formula & space group & functional & remark & ΔHf [eV atom⁻¹] \\
\hline
Ag₃ZrS₄ & P4̄3m & MS2 & - & -0.5 \\
RuCu3Al4 & P4/mmm & DFT-LDA & doubtful: it includes the strain energy of another functional's geometry & -0.3 \\